HSE06 on r2SCAN geometries predicts that an O atom (bonded to 1 In, 1 Ga and 1 Zn; 2.96 Å from the defect) at an O vacancy holding one H (charge -1; as H on metal; the missing O was bonded to 1 In and 2 Zn; nearest metals Zn at 1.9 Å, In at 2.4 Å, Zn at 2.8 Å, Ga at 3.2 Å and Ga at 3.4 Å) in amorphous InGaZnO4 of low density (5.24 g/cm³) (remark: such values missed their lab check; a learned potential made the glass; metals trap two of the electrons, and in HSE06 such forms are almost never as stable as charge +1) has a quadrupole coupling C_Q of ¹⁷O of 4.50 MHz.